DFT results

Formula	Space group	System	Method	Remark	Highest power factor over relaxation time (300 K) [×10¹⁰ W/(m K² s)]	Highest power factor over relaxation time (600 K) [×10¹⁰ W/(m K² s)]	Highest power factor over relaxation time (900 K) [×10¹⁰ W/(m K² s)]
C₆H₆N₄O₃Pb	P1̄	electron transport	r2SCAN + SOC	The electrons are so heavy that they may hop rather than move in bands, which the calculation assumes	6.3	6.0	4.9